Formula, Symmetry, Case, Functional, Remark, Result
the aqueous cleavage of the Si-H bond of SiH(GeH3)(OH)-H (a cluster model of SiGe) by HF2⁻, -, "3 further explicit waters, etchant at 1 mol/L, associative path", ωB97M-V/C-PCM//B3LYP-D4, this method missed its lab check, "G_rel of the reactant complex (RC) at 25 °C, with the infinitely separated reactants set to zero 24.3 kJ/mol; Gibbs free energy of the first transition state (Si-F bond formation) relative to the separated reactants at 25 °C 55.3 kJ/mol; Gibbs free energy of the intermediate (adduct) relative to the separated reactants at 25 °C 21.7 kJ/mol; Gibbs free energy of TS2 (Si–H bond cleavage with H transfer) relative to the separated reactants at 25 °C 52.1 kJ/mol; Gibbs free energy of the product complex relative to the separated reactants at 25 °C -90.8 kJ/mol"
a regular Si atom (as a self-trapping site) near the interface of amorphous HfO2 on amorphous SiO2, -, "2.2 Å into the amorphous SiO2 from interface 1, at a site bonded to 4 O", HSE06, one site in one model; this method missed its lab check, "A_iso(29Si) of the atom with the highest spin population, q = -1 -1485.2 MHz"
single silicon vacancy near the boundary between SiO2 and (110) Si0.75Ge0.25 epitaxially strained to Si, -, "depth in Si0.75Ge0.25 = 6.7 Å relative to interface 1, first-shell neighbours 2×Ge, 2×Si", HSE06, one site in one model; this method missed its lab check, effective correlation energy U_eff at charge state 0 0.84 eV; effective correlation energy U_eff at charge state -1 0.27 eV; effective correlation energy U_eff at charge state -2 0.47 eV
the reaction CH3C(O)O* + O* → CH2C(O)O* + OH* on Rh(100), -, -, optB88-vdW//rev-vdW-DF2, not checked against measurements, ΔE of reaction with adsorbates at infinite separation 0.01 eV
adsorbate-free InP(111)A in its (2×2) phase, -, "reaction AsH2C(CH3)3(g) → AsHC(CH3)3* + H* (dissociative adsorption; AsHC(CH3)3 goes to the In atom and H to the P atom) at two bonded surface atoms (bare In and bare P), 1.80 nm² supercell", transition-state theory on HSE06-D3(BJ)//r2SCAN+rVV10, r2SCAN+rVV10 missed its lab check on barriers, log10(k/s⁻¹) from the adsorbed state at 400 °C 6.1; log10(k/s⁻¹) from the adsorbed state at 550 °C 7.3; log10(k/s⁻¹) from the adsorbed state at 700 °C 8.1
wurtzite ZnS with Cd on 4.17% of the cation sites, -, "stress-free, one quasi-random Zn46Cd2S48 cell, single domain", PBEsol, not checked against measurements, "piezoelectric stress coefficient e33 0.18 C/m²; piezoelectric stress coefficient e31 -0.16 C/m²; piezoelectric stress coefficient e15 -0.10 C/m²; e31,f -0.22 C/m²"
the gas-phase addition OsO4 + BCl3 → OsO3(BCl2O)Cl, -, -, PW6B95-D3(BJ)//ωB97X-D3(BJ), not checked against measurements; DFT didn't confirm the whole path, enthalpy of the singlet transition state for step 1 of 2 relative to the separated reactants at 298 K 27.0 kJ/mol
reduced-density amorphous InGaZnO4 (ρ = 4.75 g cm⁻³), -, "In atom (bonded to 5 O; to 4 O without the defect; 2.73 Å from the defect) at interstitial H (charge +1; as a hydroxyl; nearest metals Ga at 2.4 Å, Zn at 2.6 Å, In at 2.7 Å, Ga at 3.2 Å and Zn at 3.3 Å)", r2SCAN, "such values missed their lab check, which had only other elements; a learned potential made the glass; includes a lasting rearrangement of the glass", ¹¹⁵In nuclear quadrupole coupling constant (C_Q) -312 MHz; η (EFG) 0.62
zirconium, P63/mmc, [2-1-10] tensile deformation with full transverse and shear relaxation, r2SCAN, -, true axial stress σt under 6.2% tensile strain 3.91 GPa; true axial stress σt under 7.5% tensile strain 3.49 GPa
"initially bare NbN(100), after replacing 10.3 N per nm² by 3 F each", -, 0.78 nm² supercell, r2SCAN+rVV10, "a rebuilt layer, which a real surface needn't reach; from a provisional projection; the slab may be too thin", mean ICOHP in the unmodified structure for the back bonds to N that remain intact when surface Nb binds 3 added F and is lifted -2.81 eV; average ICOHP of the intact Nb–N back bonds after modification for a lifted surface Nb atom bonded to 3 added F -4.51 eV
CH3CNCH3 adsorbed on Al-terminated NiAl(100), -, -, optB88-vdW//rev-vdW-DF2, the same calculation in rev-vdW-DF2 missed its lab check, "ΔEf (vs. CH4(g), NH3(g), H2(g)) 1.17 eV"
adsorbed Y atom (Y_ad) on free-standing monolayer 1T-PtSe2, -, -, HSE06, "the same atoms are lower as another defect; such sites, shapes and spins missed their lab check", "nearest-neighbor distance of the Y atom (to Se) in the -1 charge state 2.59 Å; net atomic charge of Y from Bader analysis, charge state -1 1.84 e"
interstitial O near the a-SiO2/a-InGaZnO4 interface in structure model 2, -, "4.0 Å deep in a-InGaZnO4 from interface 2, coordination 2 In + 1 Zn (q = +2), 2 In + 1 Zn (q = -2)", HISS, one site in one model; the glass itself may hold the carrier; the defect moves or rebonds away from this site; the same calculation in HSE06 missed its lab check, defect level (+2/+1) above EV of a-InGaZnO4 0.90 eV
tantalum(III) nitride, P-6m2, "Os diffusing by the vacancy mechanism, N-site substitutional–vacancy pair, vacancy also on the N site", PBEsol on r2SCAN geometries, not checked against measurements; activation energies built on it missed their lab check, "in-plane migration barrier, (001) plane 3.72 eV; upper-bound activation energy for migration in three dimensions 4.71 eV; energy of the highest solute–vacancy exchange transition state above the lowest-energy solute–vacancy pair 1.88 eV"
"In-Ga-Zn oxide (amorphous, 3:2:1 metal atomic ratio)", -, "O atom (bonded to 1 In, 1 Ga and 1 Zn; 3.46 Å from the defect) at interstitial H (charge -1; as H on metal; nearest metals Ga at 1.5 Å, In at 2.3 Å, Ga at 3.4 Å, Ga at 3.7 Å and Zn at 3.8 Å)", HSE06 on r2SCAN geometries, such values missed their lab check; a learned potential made the glass; usually not the lowest form at this charge; includes a lasting rearrangement of the glass, ¹⁷O quadrupolar coupling constant C_Q 6.36 MHz
ordered Ge0.25Si0.75, P-4m2, "La on the Ge site, ordered alloy", r2SCAN with HSE06 band edges, "a charge may not be stable; unreliable, as a larger cell changes the relaxation energy greatly; this method missed its lab check on levels", "relaxation energy E_rel (hole capture, initial charge -1) 0.20 eV"
4H-carborundum, -, "Al on the C site, C(k) site, total magnetization 2 μ_B (q = +3) and 1 μ_B (q = +2)", HSE06, the spin is unsure; the same atoms are lower as another defect, (2+/3+) thermodynamic transition level above the valence band edge 0.65 eV; (2+/3+) thermodynamic transition level below the conduction band edge 2.49 eV
Pt in place of one Ni atom 1.6 Å below the Ni/Si-terminated NiSi(010) surface, -, axes b < a < c, r2SCAN+rVV10 on rescaled rev-vdW-DF2 geometries, the same calculation in rev-vdW-DF2 missed its lab check on pure metals, "E_sub (Pt from Pt(s), Ni to FM Ni(s)) -0.29 eV; E_segr from a like site at 5.0 Å depth to this site (negative if exothermic) -0.03 eV"
"Si(100)-(2×1), with one NH2 and one H on each dimer, and every NH2 on the same side of the row", -, "F atom (bonded to B; one of 3 alike) of intact adsorbed BF3, coverage 0.85 per nm²", HSE06 ΔSCF on r2SCAN+rVV10 geometries, not checked against measurements, F 1s core-electron binding energy shift (ΔCEBE) relative to F bound to B in an isolated BF3 molecule -4.79 eV
amorphous Ga-Zn-O with Ga:Zn = 5:1, -, "Ga atom (bonded to 4 O; 3.85 Å from the defect) at an O vacancy holding two H (charge +2; as one H on metal and a hydroxyl; the missing O was bonded to 2 Ga and 1 Zn; nearest metals Ga at 1.8 Å, Ga at 2.1 Å, Zn at 2.5 Å, Ga at 2.9 Å and Ga at 3.1 Å)", LAK on r2SCAN geometries, such values missed their lab check; a learned potential made the glass, ⁷¹Ga QCC (C_Q) 32.5 MHz
ordered Hf0.5Zr0.5O2, Pc, "oxygen divacancy (V_O–V_O), on the O site with 2 Hf + 1 Zr neighbours at a mean 2.11 Å and the O site with 2 Hf + 2 Zr neighbours at a mean 2.19 Å, net spin 0 μB at charge -2 and 1 μB at charge -3", r2SCAN, one charge is never the lowest (negative U); one charge would lose its carrier to a band, configuration coordinate displacement ΔQ for the -2/-3 transition 2.44 amu^½ Å; peak atomic displacement for the -2/-3 charge-state pair 0.14 Å
bulk GaAs (F-43m) in which 3.12% of the gallium sites are occupied by boron (impurity density 6.9×10²⁰ cm⁻³), -, "neutral dopants arranged periodically, fixed undoped r2SCAN cell, without spin-orbit interaction", HSE06 on r2SCAN geometries, not checked against measurements, "E(lowest split CBM level, doped) − E_CBM(undoped) -0.106 eV; spectral weight of the lowest CBM-derived level 89 %; change in energy on doping of the second-lowest level arising from the conduction band edge splitting 0.321 eV; spectral weight of the second-lowest sublevel of the split CBM 10 %"
"Zn-Si co-doped h-BN-like GaN (8.33% Zn, 8.33% Si of cation sites), constrained to be planar", -, "epitaxial constraint: wurtzite-phase (0001), biaxial strain -2%, single quasirandom configuration, Ga40Zn4Si4N48", LDA, not checked against measurements, total energy difference with respect to the wurtzite-phase film 647.0 meV per formula unit
amorphous Ga-Zn-O with Ga:Zn = 2:1, -, "Zn atom (bonded to 5 O; to 6 O without the defect; 2.34 Å from the defect) at an O vacancy (charge 0; the missing O was bonded to 2 Ga and 1 Zn; nearest metals Ga at 1.5 Å, Ga at 1.5 Å, Zn at 2.3 Å, Ga at 2.9 Å and Ga at 3.3 Å)", r2SCAN, not checked against measurements; a learned potential made the glass; with the core hole its sign may differ, initial-state chemical shift of the Zn 1s binding energy from its mean in the defect-free film 0.03 eV; initial-state Zn 1s core-level shift (CLS) from the same atom's binding energy in the pristine structure 0.37 eV